Formula & Functional & Ta-F bond length to the leaving ligand in the reactant [Å] & Cumulative Wiberg-Mayer bond order of the leaving ligand to the remaining fragment & Relaxed force constant of the bond that breaks [N/m] & net charge on the dissociating ligand in the undissociated reactant from Bader analysis [e] & Vertical bond dissociation energy, electronic energy only [kJ mol⁻¹] \\
\hline
gas-phase reaction TaMeF4 → TaMeF3 + F & PBE0-D3(BJ) & 1.876 & 0.80 & 440 & -0.68 & 666 \\
gas-phase reaction TaEtF4 → TaEtF3 + F & PBE0-D3(BJ) & 1.878 & 0.80 & 436 & -0.68 & 668 \\